Computed values

When the (101) facet of tetragonal NaAlPo₂ (I4/mcm) (10.7 Å thick film) is calculated with r²SCAN, the conduction band minimum below the vacuum level is 3.29 eV.